Simulation summary

DFT-r2SCAN predicts that a (110)-oriented surface of bcc chromium has an energy of hydrogen adsorption with the regularized-restored SCAN (r²SCAN) functional of -0.87 eV, an energy of nitrogen adsorption with the regularized-restored SCAN (r²SCAN) functional of -1.63 eV and a r2SCAN-calculated ΔΔE_ads(H − N) of 0.75 eV.
DFT-r2SCAN predicts that a (001)-oriented surface of θ-CuGa2 (slab: large) has an energy of hydrogen adsorption with the regularized-restored SCAN (r²SCAN) functional of -0.10 eV.
DFT-r2SCAN gives a (11-2)-oriented surface of Ag2 Cd3 (space group No. 12) an energy of hydrogen adsorption with the regularized-restored SCAN (r²SCAN) functional of 0.163 eV, a CO adsorption energy (r2SCAN) of -0.08 eV and an E_ads(H) − E_ads(CO) (r²SCAN) of 0.24 eV.
DFT-r2SCAN predicts that a (105)-oriented surface of Be1 Cu2 Pt2 (space group No. 139) (slab: large) has an energy of hydrogen adsorption with the regularized-restored SCAN (r²SCAN) functional of -0.559 eV.
DFT-r2SCAN predicts that the (001) surface of Mg4Ag3Tl (space group P4/mmm) (slab: large) has an energy of hydrogen adsorption with the regularized-restored SCAN (r²SCAN) functional of -0.078 eV.
DFT-r2SCAN gives a (10-10)-oriented surface of Sn4 Zr5 (space group No. 193) an energy of hydrogen adsorption with the regularized-restored SCAN (r²SCAN) functional of -1.38 eV.
DFT-r2SCAN gives Au2 Ba1 Pd3 (space group No. 191) (remark: −0.77 eV and −0.47 eV on other faces) an energy of hydrogen adsorption with the regularized-restored SCAN (r²SCAN) functional of -0.75 eV.
DFT-r2SCAN predicts that the (10-10) surface of Ti4In2CN (space group P-3m1) (slab: large) has an energy of hydrogen adsorption with the regularized-restored SCAN (r²SCAN) functional of -0.61 eV.
DFT-r2SCAN gives a (100)-oriented surface of In1 O1 Ti3 (space group No. 221) (slab: large) an energy of hydrogen adsorption with the regularized-restored SCAN (r²SCAN) functional of -0.888 eV.
DFT-r2SCAN predicts that a (110)-oriented surface of Au8 Mn1 (space group No. 139) has an energy of hydrogen adsorption with the regularized-restored SCAN (r²SCAN) functional of 0.11 eV, an energy of oxygen adsorption with the regularized-restored SCAN (r²SCAN) functional of 2.11 eV and a r2SCAN-calculated ΔΔE_ads(H − O) of -2.00 eV.
DFT-r2SCAN predicts that a (001)-oriented surface of Mo1 N1 Ta1 (space group No. 129) has an energy of hydrogen adsorption with the regularized-restored SCAN (r²SCAN) functional of -0.41 eV, an OH adsorption energy (r2SCAN) of -1.152 eV and an E_ads(H) − E_ads(OH) (r²SCAN) of 0.74 eV.
DFT-r2SCAN predicts that a (0001)-oriented surface of Pr1 Th1 (space group No. 166) has an energy of hydrogen adsorption with the regularized-restored SCAN (r²SCAN) functional of -0.80 eV.
DFT-r2SCAN gives a (201)-oriented surface of Mn1 Ni4 Zn3 (space group No. 123) (slab: large) an energy of hydrogen adsorption with the regularized-restored SCAN (r²SCAN) functional of -0.812 eV, a CO adsorption energy (r2SCAN) of -1.77 eV and an E_ads(H) − E_ads(CO) (r²SCAN) of 0.96 eV.
DFT-r2SCAN predicts that a (112)-oriented surface of C1 Fe2 Ga1 Y1 (space group No. 63) has an energy of hydrogen adsorption with the regularized-restored SCAN (r²SCAN) functional of -1.022 eV, a CO adsorption energy (r2SCAN) of -2.35 eV and an E_ads(H) − E_ads(CO) (r²SCAN) of 1.33 eV.
DFT-r2SCAN gives a (10-10)-oriented surface of Ga1 N3 Zr4 (space group No. 194) an energy of hydrogen adsorption with the regularized-restored SCAN (r²SCAN) functional of -0.71 eV, an energy of nitrogen adsorption with the regularized-restored SCAN (r²SCAN) functional of -1.98 eV and a r2SCAN-calculated ΔΔE_ads(H − N) of 1.27 eV.
DFT-r2SCAN predicts that a (10-13)-oriented surface of Al4 Fe3 Mn2 (space group No. 164) has an energy of hydrogen adsorption with the regularized-restored SCAN (r²SCAN) functional of -0.452 eV.
DFT-r2SCAN predicts that a (121)-oriented surface of Cu4 La3 Si4 (space group No. 71) (slab: large) has an energy of hydrogen adsorption with the regularized-restored SCAN (r²SCAN) functional of -0.69 eV, a CO adsorption energy (r2SCAN) of -1.15 eV and an E_ads(H) − E_ads(CO) (r²SCAN) of 0.46 eV.
DFT-r2SCAN predicts that a (100)-oriented surface of dicalcium ruthenate (Ca2RuO4) (space group No. 14) has an energy of hydrogen adsorption with the regularized-restored SCAN (r²SCAN) functional of -0.509 eV, a CO adsorption energy (r2SCAN) of -0.96 eV and an E_ads(H) − E_ads(CO) (r²SCAN) of 0.45 eV.
DFT-r2SCAN predicts that the (001) surface of Ti2FeRu3Rh2B2 (space group P2/m) has an energy of hydrogen adsorption with the regularized-restored SCAN (r²SCAN) functional of -0.954 eV.
DFT-r2SCAN predicts that the (110) surface of V3O7 (space group I4/mmm) has an energy of hydrogen adsorption with the regularized-restored SCAN (r²SCAN) functional of -0.88 eV, an energy of sulfur adsorption with the regularized-restored SCAN (r²SCAN) functional of 1.18 eV and a r2SCAN-calculated ΔΔE_ads(H − S) of -2.06 eV.
DFT-r2SCAN predicts that the (0001) surface of Zr2InN (space group P63/mmc) (slab: large) has an energy of hydrogen adsorption with the regularized-restored SCAN (r²SCAN) functional of -1.532 eV.
DFT-r2SCAN predicts that a (131)-oriented surface of Er1 Ni1 Si2 (space group No. 63) has an energy of hydrogen adsorption with the regularized-restored SCAN (r²SCAN) functional of -0.286 eV, a CO adsorption energy (r2SCAN) of -1.88 eV and an E_ads(H) − E_ads(CO) (r²SCAN) of 1.59 eV.
DFT-r2SCAN gives the (001) surface of Zr2PdSb3 (space group P-4m2) an energy of hydrogen adsorption with the regularized-restored SCAN (r²SCAN) functional of -0.08 eV.
DFT-r2SCAN gives a (0001)-oriented surface of hexagonal Mn5Si3 an energy of hydrogen adsorption with the regularized-restored SCAN (r²SCAN) functional of -0.72 eV, an energy of sulfur adsorption with the regularized-restored SCAN (r²SCAN) functional of -1.80 eV and a r2SCAN-calculated ΔΔE_ads(H − S) of 1.08 eV.
DFT-r2SCAN gives the (101) surface of SrPd2Sb (space group Pnma) an energy of hydrogen adsorption with the regularized-restored SCAN (r²SCAN) functional of -0.84 eV, a CO adsorption energy (r2SCAN) of -1.858 eV and an E_ads(H) − E_ads(CO) (r²SCAN) of 1.02 eV.
DFT-r2SCAN gives the (001) surface of Rh5Pt2 (space group I4/mmm) an energy of hydrogen adsorption with the regularized-restored SCAN (r²SCAN) functional of -0.554 eV, a CO adsorption energy (r2SCAN) of -1.87 eV and an E_ads(H) − E_ads(CO) (r²SCAN) of 1.32 eV.
DFT-r2SCAN gives the (110) surface of Ru2FeSi (space group Fm-3m) (slab: large) an energy of hydrogen adsorption with the regularized-restored SCAN (r²SCAN) functional of -0.79 eV, an OH adsorption energy (r2SCAN) of -0.64 eV and an E_ads(H) − E_ads(OH) (r²SCAN) of -0.15 eV.
DFT-r2SCAN predicts that a (10-10)-oriented surface of Nb2CAs MAX phase has an energy of hydrogen adsorption with the regularized-restored SCAN (r²SCAN) functional of 0.038 eV.
DFT-r2SCAN gives a (01-15)-oriented surface of In3 Te2 (space group No. 166) an energy of hydrogen adsorption with the regularized-restored SCAN (r²SCAN) functional of 0.414 eV, a CO adsorption energy (r2SCAN) of -0.07 eV and an E_ads(H) − E_ads(CO) (r²SCAN) of 0.48 eV.
DFT-r2SCAN predicts that a (10-10)-oriented surface of Ba1 Pd5 (space group No. 191) has an energy of hydrogen adsorption with the regularized-restored SCAN (r²SCAN) functional of -0.60 eV, an energy of oxygen adsorption with the regularized-restored SCAN (r²SCAN) functional of 0.04 eV and a r2SCAN-calculated ΔΔE_ads(H − O) of -0.63 eV.
DFT-r2SCAN gives a (110)-oriented surface of L21 Cu2TiAl an energy of hydrogen adsorption with the regularized-restored SCAN (r²SCAN) functional of -0.74 eV, an OH adsorption energy (r2SCAN) of -1.636 eV and an E_ads(H) − E_ads(OH) (r²SCAN) of 0.90 eV.
DFT-r2SCAN gives the (11-20) surface of Ba3MgIr2O9 (space group P63/mmc) an energy of hydrogen adsorption with the regularized-restored SCAN (r²SCAN) functional of -1.33 eV.